DFT results

hybrid DFT (HSE06) predicts that the magnesium mercury zinc sulfide Mg₂Hg₂ZnS₅ [No. 8] has a bulk modulus B of 62 GPa.

EAM (force field) predicts that intermetallic Zr₂WTa₃ [No. 166] (remark: doubtful: it relaxed to a cell whose proportions differ from the given one's by over 8%) has a lowest zone-centre optic mode frequency (negative when imaginary) of 42.93 cm^-1.

hybrid DFT (HSE06) gives intermetallic Y₃LuZn₂In₂ [No. 107] an E_f of -0.50 eV atom⁻¹.

HSE12 gives Cd3Pt4Ag [I4/mmm] an average volume per atom of 16.8 A^3/atom.

DFT (LDA) gives CaSiN₂ [No. 122] an effective mass of electrons of 1.35 m_e.

DFT (r2SCAN) predicts that Ba₂CaB₂Se₅S [No. 1] has a computed energy band gap of 2.15 eV.

GW (G0W0@r²SCAN) gives Y₂VAsO₈ [No. 119] a computed energy band gap of 5.93 eV.

DFT (r2SCAN) predicts that Al₂In₂PAsSb₂ [No. 42] (+1% uniaxial strain along [100]) has a lowest zone-centre optic mode frequency (negative when imaginary) of 64.16 cm^-1.

DFT-PBEsol gives the ruthenium copper silicide Ru₃CuSi₂ [No. 123] a lowest zone-centre optic mode frequency (negative when imaginary) of 68.73 cm^-1.

HSE06+D3 gives GaBrI2 [C2/m] a lattice constant a of 13.45 angstrom, a lattice parameter b of 8.070 angstrom, a unit cell dimension c of 8.086 angstrom, a mass per unit volume of 3.793 g/cm^3, a mean NN distance of 2.477 angstrom and a conventional unit cell angle β of 126.4 degrees.

PBEsol+SOC gives intermetallic AlGa [No. 166] (on the lattice of MgGa) a DOS within ~0.2 eV of EF of 0.411 states/eV per atom and a mean magnitude of the group velocity on the Fermi surface of 13.65 10⁵ m/s.

DFT (r2SCAN) predicts that Ga₃AlAs₂Sb₂ [No. 25] (+1.6% biaxial strain in the (100) plane) has an average volume per atom of 26.4 A^3/atom.